| formula | space group | case | method | remark | result |
|---|---|---|---|---|---|
| Zn8Se7Te | R3m | +0.75% uniaxial strain along [0001] | Stillinger-Weber (force field) | - | strain energy E$_s$ 0.336 meV per atom; uniaxial stress (tension positive) 0.613 GPa |
| rubidium hydroxide | Cmcm | (001) in-plane biaxial strain of -2% | revPBE | doubtful: it relaxed to a cell whose proportions differ from the given one's by over 8% | strain energy E$_s$ 1.208 meV per atom; average in-plane stress (tensile positive) -0.478 GPa |
| HfSSe | P3m1 | [0001]–[1$\bar{1}$00] shear strain: +4.5% | r²SCAN+rVV10 | - | strain energy E$_s$ 1.396 meV per atom; shear stress τ 0.393 GPa |
| Fe$_3$Co$_2$Mn | P$\bar{3}$m1 | +2% biaxial strain in (10$\bar{1}$0), no Poisson relaxation | MEAM (force field) | - | strain energy E$_s$ 12.73 meV per atom; average in-plane stress (tensile positive) 8.258 GPa |
| Zr$_2$CSn MAX phase | P6$_3$/mmc | (0001) in-plane biaxial strain of +1.5% | PET-OMat-S (machine-learned potential) | - | strain energy E$_s$ 6.230 meV per atom; average in-plane stress (tensile positive) 3.593 GPa |
| SnSi$_3$O$_8$ | C2 | -1.5% strain applied along the [010] axis | SevenNet-0 (machine-learned potential) | - | strain energy E$_s$ 0.320 meV per atom; uniaxial stress (tension positive) -0.410 GPa |
| InSc$_3$O$_6$ | Cm | (010) in-plane biaxial strain of +3.6% | PET-MAD-S 1.6 (machine-learned potential) | - | strain energy E$_s$ 29.70 meV per atom; average in-plane stress (tensile positive) 10.27 GPa |
| HfTa$_2$Nb$_2$C$_5$ | Cm | (001) in-plane biaxial strain of +0.8% | PET-OMAD-S (machine-learned potential) | - | strain energy E$_s$ 2.325 meV per atom; average in-plane stress (tensile positive) 4.165 GPa |